SevenNet-l3i5 (machine-learned potential) run on Nb2MoCo (Fm-3m) finished: vL (polycrystal) = 4.865 km/s, transverse acoustic velocity vT in polycrystalline form = 1.409 km/s, Debye temperature from elastic wave velocities = 191.2 K
MACE-MPA-0 (machine-learned potential) run on titanium(II) oxide (TiO) (Fm-3m) finished: vL (polycrystal) = 7.541 km/s, transverse acoustic velocity vT in polycrystalline form = 3.593 km/s, Debye temperature from elastic wave velocities = 564.9 K [experimental value: Debye temperature 612 K (cubic)]
PBEsol run on NbFeNi2 (I4/mmm) finished: vL (polycrystal) = 6.147 km/s, transverse acoustic velocity vT in polycrystalline form = 3.231 km/s, Debye temperature from elastic wave velocities = 469.8 K
r²SCAN run on RbNaPb2SbAs (Cm) finished: vL (polycrystal) = 2.584 km/s, transverse acoustic velocity vT in polycrystalline form = 1.454 km/s, Debye temperature from elastic wave velocities = 148.1 K
PBEsol run on Y4SiPTeSe (P2/m) finished: vL (polycrystal) = 5.162 km/s, transverse acoustic velocity vT in polycrystalline form = 3.023 km/s, Debye temperature from elastic wave velocities = 344.0 K
PET-OMat-S+D3(BJ) (machine-learned potential) run on InGaAl2P2SbAs (Cm) finished: vL (polycrystal) = 4.840 km/s, transverse acoustic velocity vT in polycrystalline form = 2.537 km/s, Debye temperature from elastic wave velocities = 292.6 K
PBEsol run on Sc2TaBC (C2) finished: vL (polycrystal) = 6.063 km/s, transverse acoustic velocity vT in polycrystalline form = 3.602 km/s, Debye temperature from elastic wave velocities = 481.4 K
PBEsol run on Sn2GeN4 (Imma) finished: vL (polycrystal) = 6.812 km/s, transverse acoustic velocity vT in polycrystalline form = 3.874 km/s, Debye temperature from elastic wave velocities = 557.9 K
PBEsol run on Pd3PtCu2Al2 (Fmm2) finished: vL (polycrystal) = 5.121 km/s, transverse acoustic velocity vT in polycrystalline form = 2.522 km/s, Debye temperature from elastic wave velocities = 354.5 K
PET-MAD-S 1.6 (machine-learned potential) run on rock-salt calcium polonide finished: vL (polycrystal) = 3.475 km/s, transverse acoustic velocity vT in polycrystalline form = 2.074 km/s, Debye temperature from elastic wave velocities = 209.8 K
r²SCAN run on Be3ZnTe4 (P-43m) finished: vL (polycrystal) = 4.532 km/s, transverse acoustic velocity vT in polycrystalline form = 2.665 km/s, Debye temperature from elastic wave velocities = 304.9 K
HSE06 run on ullmannite-type IrBiS finished: vL (polycrystal) = 4.607 km/s, transverse acoustic velocity vT in polycrystalline form = 2.676 km/s, Debye temperature from elastic wave velocities = 329.3 K
PET-OMat-S (machine-learned potential) run on IrNiSi (F-43m) finished: vL (polycrystal) = 5.272 km/s, transverse acoustic velocity vT in polycrystalline form = 2.588 km/s, Debye temperature from elastic wave velocities = 361.0 K
GFN1-xTB (tight binding) run on ordered Sn0.5Si0.375Ge0.125 (P3m1) finished: vL (polycrystal) = 4.549 km/s, transverse acoustic velocity vT in polycrystalline form = 2.164 km/s, Debye temperature from elastic wave velocities = 240.1 K
MACE-MPA-0 (machine-learned potential) run on ZrFeRhGa (F-43m) finished: vL (polycrystal) = 5.307 km/s, transverse acoustic velocity vT in polycrystalline form = 2.710 km/s, Debye temperature from elastic wave velocities = 366.0 K
MACE-MPA-0 (machine-learned potential) run on PdNiIn2 (Fm-3m) finished: vL (polycrystal) = 3.957 km/s, transverse acoustic velocity vT in polycrystalline form = 1.674 km/s, Debye temperature from elastic wave velocities = 219.9 K
PBEsol run on ZnO2 (Pa-3) finished: vL (polycrystal) = 6.686 km/s, transverse acoustic velocity vT in polycrystalline form = 3.487 km/s, Debye temperature from elastic wave velocities = 545.4 K
PBEsol run on BaSrCuAsO (Pm) finished: vL (polycrystal) = 4.241 km/s, transverse acoustic velocity vT in polycrystalline form = 2.397 km/s, Debye temperature from elastic wave velocities = 282.5 K
PBEsol run on Cu2AgTaSSe3 (Cm) finished: vL (polycrystal) = 3.192 km/s, transverse acoustic velocity vT in polycrystalline form = 1.817 km/s, Debye temperature from elastic wave velocities = 210.2 K
PBEsol run on FePd2Ni6 (C2/m) finished: vL (polycrystal) = 5.840 km/s, transverse acoustic velocity vT in polycrystalline form = 3.052 km/s, Debye temperature from elastic wave velocities = 450.2 K
PBEsol run on Hf2FeCu (P4/mmm) finished: vL (polycrystal) = 4.104 km/s, transverse acoustic velocity vT in polycrystalline form = 1.862 km/s, Debye temperature from elastic wave velocities = 249.9 K
PBEsol run on Ti2Pt6CuAg3 (Cm) finished: vL (polycrystal) = 4.551 km/s, transverse acoustic velocity vT in polycrystalline form = 2.285 km/s, Debye temperature from elastic wave velocities = 309.6 K
MACE-MPA-0 (machine-learned potential) run on MgNbOsGa (F-43m) finished: vL (polycrystal) = 5.202 km/s, transverse acoustic velocity vT in polycrystalline form = 2.260 km/s, Debye temperature from elastic wave velocities = 303.3 K
PBEsol run on ordered Ta0.5Nb0.5Ni (Imma) finished: vL (polycrystal) = 5.288 km/s, transverse acoustic velocity vT in polycrystalline form = 2.572 km/s, Debye temperature from elastic wave velocities = 356.2 K